First-principles data

formula, space group, system, theory, result
monoclinic KO2RbTl2, Cm, "-2.4% biaxial strain in (010), no Poisson relaxation", r²SCAN, E_strained − E_unstrained 5.340 meV/atom; mean in-plane normal stress in the tension-positive convention -1.537 GPa
GaIn3As4, P-3m1, +1.5% shear strain between [1-100] and [0001], HSE06, E_strained − E_unstrained 0.367 meV/atom; τ 0.304 GPa